{"compound": "CuCd4Se5", "space_group": "I-4m2", "method": "r2SCAN", "average volume per atom [Å³/atom]": 27.0}
{"compound": "Sr2MnHfO6", "space_group": "I4/m", "method": "HSE06", "calculated minimum direct energy gap [eV]": 3.51, "calculated Eg (with SOC) [eV]": 3.50}
{"compound": "Cd2Sn2Sb3P", "space_group": "C2", "method": "HSE06", "remark": "k-mesh untested", "HSE06 lattice thermal conductivity in the a direction at 300 K from the phonon BTE [W/m-K]": 4.75, "κL along b at 300 K (BTE, HSE06) [W/m-K]": 5.05, "κL along c at 300 K (HSE06, phonon BTE) [W/m-K]": 4.75, "average lattice thermal conductivity without isotope scattering at 300 K from the Boltzmann transport equation using HSE06 [W/m-K]": 4.95, "phonon thermal conductivity in the direction of highest conductivity at 300 K from HSE06 Boltzmann transport calculations [W/m-K]": 5.05}
{"compound": "wurtzite-derived magnesium germanium nitride", "method": "Boltzmann equation in r2SCAN", "wave-like tunneling fraction of the lattice thermal conductivity at 300 K from the Boltzmann transport equation with r2SCAN [%]": 0.40, "max/min LTC anisotropy at 300 K (DFT-r2SCAN + BTE)": 1.08, "lattice thermal conductivity along the least conductive direction at 300 K (BTE, r2SCAN) [W/m-K]": 62.53, "average phonon broadening relative to mode frequency at 300 K from the BTE with the r2SCAN functional [%]": 0.41, "mean κ_lat at T = 300 K obtained by solving the phonon Boltzmann equation with r2SCAN force constants [W/m-K]": 65.42, "r2SCAN orientationally averaged lattice thermal conductivity κ_lat for 20 nm grains at 300 K [W/m-K]": 10.14}
{"compound": "Sc3IrAl3Si2", "space_group": "P-62m", "system": "gap: HSE06", "method": "PBEsol, with independent particles", "film thickness required to reach an optical density of 3 at 193 nm [nm]": 43, "refractive index n of the film at 193 nm": 1.49, "Im(ñ) of the film at 193 nm": 2.52}
{"compound": "β-silicon nitride", "method": "Boltzmann equation in the hybrid HSE06", "HSE06 coherence fraction κC/(κP + κC) at 300 K [%]": 0.10, "max-to-min anisotropy ratio of the phonon thermal conductivity at 300 K from HSE06 BTE calculations": 2.36, "κL along the lowest-κ direction at 300 K (HSE06, BTE) [W/m-K]": 137.84, "mean fractional phonon linewidth ⟨Γ/ω⟩ at T = 300 K from HSE06 [%]": 0.2, "orientationally averaged κph at T = 300 K from the BTE with HSE06 force constants [W/m-K]": 200.27, "experiment": "thermal conductivity = 0.3 W/(cm K) (β, ceramic, 298 K, hot-pressed)"}
{"compound": "ThSe", "space_group": "Fm-3m", "method": "r2SCAN", "shear modulus [GPa]": 30, "Young's modulus E [GPa]": 82}
{"compound": "MgRh6P4", "space_group": "P-6m2", "method": "r2SCAN", "fraction of incident solar radiation absorbed by a flat surface [%]": 49, "visible light transmission (VLT) at 10 nm film thickness [%]": 26, "Q_LSP (−ε′/ε″) at 633 nm": 0.00, "reflectance at 633 nm [%]": 49, "absolute reflectance anisotropy between polarizations at 633 nm [points]": 3, "⟨ε2^inter⟩ (λ = 800–2500 nm)": 28.3}
{"compound": "CuHgSeI", "space_group": "Pbam", "method": "r2SCAN+rVV10", "ρ [g cm⁻³]": 7.08, "ΔE vs. competing phases [meV per atom]": 24, "cohesion energy [eV/atom]": 2.49}
{"compound": "Li3Bi5(PO4)6", "space_group": "P1", "method": "r2SCAN+rVV10", "K0 [GPa]": 59}
{"compound": "Ti8N5", "space_group": "P-4m2", "method": "r2SCAN", "net spin moment [μB per atom]": 0.00}
{"compound": "cubic calcium fluoride", "method": "r2SCAN+rVV10", "lowest Γ-point optical vibrational wavenumber [1/cm]": 271, "highest optical phonon frequency for q → 0 including the nonanalytic term [1/cm]": 482}
{"compound": "tetragonal strontium magnesium molybdate", "method": "r2SCAN+U with the gap of HSE06, with independent particles", "Im(ñ) of the film at 193 nm": 0.82, "refractive index n of the film at 193 nm": 1.33}
{"compound": "In2V2O7", "space_group": "C2/m", "method": "r2SCAN+U, with HSE06's ε∞", "highest optical phonon frequency for q → 0 including the nonanalytic term [1/cm]": 843, "zero-frequency birefringence": 2.991}
{"compound": "CrAl3", "space_group": "I4/mmm", "system": "(111) face", "method": "r2SCAN", "surface energy γ [J/m^2]": 1.52}
{"compound": "magnesium chromate", "space_group": "Cmcm", "method": "r2SCAN, from the elastic constants", "polycrystalline P-wave velocity VP [km s⁻¹]": 6.50, "polycrystalline transverse sound velocity [km s⁻¹]": 3.86, "Debye temperature (TD) derived from the elastic tensor [K]": 551}